VAu3 [Pm-3m], on the lattice of VPt3; LDA (remark: doubtful); ΘD (elastic) 178.9 K